First-principles data

Compound & Space group & System & Functional & Remark & Result \\
\hline
wurtzite AlN with Y on 8.33% of the cation sites & - & (0001) film at -2% biaxial strain, one quasi-random Al44Y4N48 cell & r2SCAN & not checked against measurements & unit-cell dimension a 3.107 Å; unit-cell parameter c 5.096 Å \\
Ca-Hf codoped zincblende Al$_{0.67}$Sc$_{0.33}$N with 2.08% and 2.08% of the cations replaced, respectively & - & σ = 0, single SQS configuration, Al$_{30}$Sc$_{16}$HfCaN$_{48}$ & PBEsol & not checked against measurements & unit-cell dimension a 4.561 Å \\
the reaction SiClF3* → SiF3* + Cl* on Ni-terminated δ-Ni2Si(100) (axes b < a < c) & - & - & optB88-vdW//rev-vdW-DF2 & the same calculation in rev-vdW-DF2 missed its lab check & activation barrier relative to the adsorbed reactant 0.37 eV; E$_{TS}$ − E(gas-phase reactant) -0.18 eV \\
EtSH adsorbed on hydroxylated monoclinic ZrO2(-111), with 4.5 bridging OH per nm² & - & non-dissociative adsorption, θ = 0.75 nm⁻² & r²SCAN+rVV10 & at best metastable, as a reacted form is lower in r2SCAN+rVV10 & net Bader charge of the adsorbate 0.03 e; adsorption-induced vacuum level shift -0.25 eV \\
B-Ta$_2$O$_5$ & C2/c & substitutional Hf impurity at the Ta site & r²SCAN with HSE06 band edges + a polaron self-interaction correction & a charge may not be stable; this method missed its lab check on levels & no-phonon line energy for electron trapping by the defect in charge state 0 3.87 eV; relaxation energy for electron capture in charge state 0 1.20 eV; average phonon energy ⟨ħω⟩ for electron trapping at a defect of charge 0 52 meV; lower bound on the Huang–Rhys factor S for electron capture in charge state 0 23.0; classical electron capture barrier ΔE$_b$ (initial charge 0) 1.48 eV; photoluminescence linewidth at 300 K for recombination of a conduction-band electron with the defect in charge state 0 0.67 eV \\
gas-phase dissociative electron attachment e⁻ + Ru(allyl)Cl(CO)3 → Ru(allyl)(CO)3 + Cl⁻ & - & - & B2GP-PLYP-D3(BJ)//ωB97X-D3(BJ) & not checked against measurements & thermochemical threshold at 0 K -0.04 eV \\
pristine Mo(110) & - & reaction MoO2Br2 → MoOBr2* + O*, 1.12 nm² surface unit cell & RPBE//r²SCAN+rVV10 & r2SCAN+rVV10 missed its lab check on barriers; a higher saddle may lie on the way; a structure isn't fully relaxed; an unconfirmed saddle; the adsorbed molecule has a nearly broken bond & activation barrier from the adsorbed state 0.02 eV \\
diamond cubic Si & - & H interstitial paired with Te at a substitutional site, charge +1, atom: Si with 3 Si at 2.34 to 2.35 Å and 1 Te at 2.59 Å, 2.6 Å from the defect & PBEsol ΔSCF on r²SCAN geometries & such values missed their lab check; one k-point can split like atoms by about 0.3 eV; the frozen core may make Si's shifts 10 to 20% too large & binding-energy shift of the Si 2p photoemission peak from its position in the defect-free material 0.80 eV \\
amorphous Al$_2$O$_3$ film between (0001)-oriented ruthenium electrodes & - & model's 3 O atoms bonded to two Al in the amorphous Al2O3 in a stack & PBEsol on r²SCAN geometries & atoms' shifts narrowly missed their lab check; one small model of the interface; the stack has a lower, rebuilt form; the shift's zero is unsure by a few tenths of an eV & mean O 1s initial-state CLS with respect to the average line position 3–5.5 Å from the metal in a-Al$_2$O$_3$ -1.26 eV; lowest initial-state O 1s chemical shift referenced to the mean peak position in amorphous Al$_2$O$_3$ between 3 and 5.5 Å from the metal -1.65 eV; maximum initial-state O 1s binding energy minus the mean value in the amorphous Al$_2$O$_3$ layer 3–5.5 Å from the metal -0.79 eV \\
α-cristobalite SiO$_2$(101) with an F coverage of 4.9 nm⁻² & - & etch step (*O)2SiF2 + HF(g) + H2O(g) → (*O)SiF3 + *OH + H2O(g) (HF breaking the Si-O back bond, with H2O as the proton's relay; once the site has reacted with 1 HF), surface unit cell of 1.63 nm² & ωB97M-V//r²SCAN+rVV10 & not checked against measurements; a better way to the gas may need less & E$_{des}$ of the gaseous product 0.48 eV \\
O vacancy in amorphous In–Ga–Zn–O with a cation ratio In:Ga:Zn of 3:1:2 & - & average over sites & r2SCAN & a learned potential made the glass; probably too shallow; leaves out levels buried in the valence band, so may be too shallow; some of its traps are shallow in r2SCAN, and may ionise in a larger cell & occupied Kohn–Sham defect level relative to the CBM, q = 0 -0.46 eV \\
amorphous HfO2 with 6.7 OH per nm² & - & reaction O-H* + Hf(NEtMe)4 → O-Hf(NEtMe)3* + HNEtMe (Hf(NEtMe)4 = tetrakis(ethylmethylamido)hafnium) at a full inhibitor layer of acetylacetone (enol) (bound by Hacac + OH* → C5H7O2* + H2O; 3.3 per nm²), 1.19 nm² cell & optB88-vdW//r²SCAN+rVV10 & not checked against measurements; a surface atom is drawn up, over an unknown barrier; one patch of a glass that a learned potential made & reaction energy before product desorption, relative to the separated reactants 0.08 eV; ΔE, separated reactants → separated products 0.41 eV \\